Crystal	Space group	System	Theory	Result
NaCa3RuO6	R-3c	-	r2SCAN	mean on site force constant (Na) 98 N/m; mean on site force constant (Ca) 117 N/m; mean on site force constant (Ru) 591 N/m; mean on site force constant (O) 172 N/m
CuBe2GaS4	I-42m	holes	r2SCAN+SOC	Seebeck coefficient at 600 K (doping 1e+18 per cm³) 734 μV/K; Seebeck coefficient at 600 K (doping 1e+19 per cm³) 536 μV/K; Seebeck coefficient at 600 K (doping 1e+20 per cm³) 341 μV/K; Seebeck coefficient at 600 K (doping 1e+21 per cm³) 168 μV/K
Rb2NaAl3F12	P21/m	at 300 K	r2SCAN	cubic forces at classical thermal displacements percent of harmonic 17; four phonon percent of heat carrying phonons scattering 17; tunnelling percent of conductivity 42
SrMn3(PO4)3	Imma	at T = 600 K	r2SCAN+U	frequency below which heat is carried (50%) 60 cm-1; frequency below which heat is carried (90%) 343 cm-1